Task: estimate the PET-OMAD-S (machine-learned potential) result for HfNbCN (space group P4/mmm).
Answer: bulk modulus B_0 264 GPa